adsorbed Cl atom on the Ru/Si-terminated RuSi(110) surface (CsCl-type lattice) pre-dosed with 12.3 O per nm², surface cell area 0.97 nm² by rev-vdW-DF2 (remark: the surface itself rearranges; the layer rearranges into a higher form than its reference, and a lower one may exist; an adsorbed state may be short-lived; the layer has a lower arrangement that the search missed; the search may have missed a lower arrangement of the layer; may include a further rebuilding of the surface) => shortest bond from adsorbate Cl to surface Si 2.06 Å
atomic Cl adsorbed on Si-terminated tetragonal WSi2(112) precovered with 7.2 O per nm², 1.24 nm² cell by rev-vdW-DF2 (remark: the surface itself rearranges; the layer rearranges into a lower form than its reference; the layer has a lower arrangement that the search missed; the search may have missed a lower arrangement of the layer; may include a further rebuilding of the surface) => shortest bond from adsorbate Cl to surface Si 2.08 Å